Calculated properties

compound & space group & case & functional & result \\
\hline
Al2AsN & P4/mmm & - & DFT (r2SCAN) & density 4.390 g/cm³; mean distance to the nearest neighbour 2.357 Å; mean distance from N to its 6 nearest neighbours 2.382 Å; mean distance from As to its 6 nearest neighbours 2.382 Å \\
ZrNi2 & Fd-3m & neutral Ni-on-Zr antisite, 24-atom cell & DFT (PBEsol) & mean outward shift of the defect site's first shell of neighbours -0.051 Å; largest shift of a host atom 0.336 Å \\